Computed values

## Ni₅Ga₃/Ge(111)
r²SCAN with HSE06 band edges results
remark: this method failed its lab check
Schottky barrier to the conduction band: 0.66 eV
Schottky barrier to the valence band: -0.01 eV

## vertical PtS₂/W₀.₂₅Mo₀.₇₅S₂ heterostructure of monolayers
r²SCAN+rVV10 results
binding energy per unit area: 16.08 meV Å⁻²
d_interlayer: 3.39 Å
interfacial dipole step ΔV: 0.005 eV

## Ti₃Sb/CdTe(001)
r²SCAN with HSE06 band edges results
remark: this method failed its lab check
Schottky barrier to the conduction band: 0.30 eV
Schottky barrier to the valence band: 0.95 eV

## Fm-3m Na2Te(111) on R-3 NiTiO3(0001)
r²SCAN+rVV10 with HSE06 band edges results
valence band offset of Na₂Te with respect to NiTiO₃: 0.96 eV
conduction band offset of Na₂Te with respect to NiTiO₃: -0.49 eV

## film of AlIr on HfO₂
DFT-r2SCAN results
remark: a learned potential made the glass
Φ_m of the separated electrode: 4.323 eV
unrelaxed work of separation: 2.582 J/m²

## monolayer WSi2N4 on TaSe2
r²SCAN+rVV10 with HSE06 band edges results
remark: this method failed a lab check: a barrier's change between two contacts, against spectra
Schottky barrier to the conduction band: 2.321 eV
Schottky barrier to the valence band: 0.374 eV

## F4̄3m LiZnN(110)/F4̄3m AlAs(110) interface
r²SCAN+rVV10 with HSE06 band edges results
valence band offset of LiZnN with respect to AlAs: -0.28 eV
conduction band offset of LiZnN with respect to AlAs: -0.36 eV

## monolayer BiOI on Pd(100)
r²SCAN+rVV10 results
unrelaxed work of separation W_sep: 1.093 J/m²
out-of-plane spacing between the 2D layer and the electrode: 2.281 Å
contact work function: 5.124 eV
E_vac(with sheet) − E_vac(without sheet): -0.615 eV

## R3̄m Y₂C(101̄4)/R3̄c ScBO₃(101̄4)
r²SCAN+rVV10 results
remark: this method failed a lab check: work of separation
separation work: 1.45 J/m²

## MgPd/GaN(0001̄)
r²SCAN with HSE06 band edges results
remark: this method failed its lab check
Schottky barrier to the conduction band: 0.76 eV
Schottky barrier to the valence band: 2.39 eV

## NiSi₂/In₂AsP(110)
DFT-r2SCAN results
interfacial energy γ: 0.96 J/m²

## monolayer BiOBr on Sb(0001)
r²SCAN+rVV10 results
unrelaxed work of separation W_sep: 0.243 J/m²
out-of-plane spacing between the 2D layer and the electrode: 3.119 Å
contact work function: 4.582 eV
E_vac(with sheet) − E_vac(without sheet): 0.092 eV

## S in place of Ge or Si at the interface of Ge on Si0.25Ge0.75(001), 1.59×10¹⁴ per cm²
DFT-HSE06 results
remark: the alloy is an ordered stand-in
energy at the Ge site in bulk Si₀.₂₅Ge₀.₇₅ relative to the main interface site: 0.02 eV
energy difference, interfacial interstitial minus principal interface site: -0.20 eV
energy to move the dopant from the main interface site to the Ge site in the third atomic layer of Si₀.₂₅Ge₀.₇₅: 0.02 eV
ΔE (substituting for Ge in Si₀.₂₅Ge₀.₇₅ atomic layer 2, relative to the main interface site): 0.00 eV
energy change on moving the impurity from the main interface site to a substitutional site in the germanium interior: 0.17 eV

## TiNBr on MoS2
r²SCAN+rVV10 results
binding energy per unit area: 13.58 meV Å⁻²
d_interlayer: 3.431 Å
interfacial dipole step ΔV: -0.084 eV

## Fm3̄m TiC(100)/P2₁/c La₂SiO₅(010)
r²SCAN+rVV10 results
remark: this method failed a lab check: work of separation
separation work: 0.87 J/m²

## KNbO₃–SrTiO₃ heterointerface on SrTiO₃(001)
a dielectric-dependent hybrid + SOC results
remark: this method failed a lab check: barrier for electrons
conduction band offset of SrTiO₃ with respect to KNbO₃: 0.708 eV